Calculated properties

When anatase TiO2 with 2 Er for Ti and 1 O vacancy in 16 formula units (lowest arrangement found, stress-free, space group Pm, the ideal anatase cell's axes a ≤ b) is calculated with LDA (remark: not checked against measurements; the anatase cell is probably only metastable; functionals disagree on whether it's polar; includes local shifts around the defects), the average polar displacement of Ti along a is 0.000 angstrom, the mean Ti polar displacement along the b axis is 0.014 angstrom and the mean Ti polar displacement along the c axis is 0.006 angstrom.

We ran PBEsol on perovskite-type SrTiO3 co-doped on the Ti sublattice with 1 Sc and 1 Ta per 8 formula units (most favorable arrangement found, cell and ions relaxed, space group P1, referred to pseudo-cubic axes a ≤ b ≤ c) (remark: not checked against measurements; functionals give different space groups; omits the quantum motion that keeps real SrTiO3 non-polar; includes local shifts around the defects) and found that its average polar displacement of Ti along a is 0.028 angstrom, its mean Ti polar displacement along the b axis is 0.033 angstrom and its mean Ti polar displacement along the c axis is 0.097 angstrom.